Formula & System & Method & Remark & Bond length Ge-H [Å] & Bond length Ge-Ge [Å] & Bond length Ge-In (to the adsorbate) [Å] \\
\hline
hydrogen-passivated Ge(100)-2×1 surface with a single H on every dimer atom & surface Ge atom (bonded to H and 2 Ge, and to In of the adsorbate; 0.2 Å above the adsorbate-free surface's top heavy atom) beside reacted InMe3 (split into C2H6In (on Ge) and CH3 (on Ge)), θ = 0.78 nm⁻² & r²SCAN+rVV10 & other products may be lower & 1.56 & 2.45 & 2.63 \\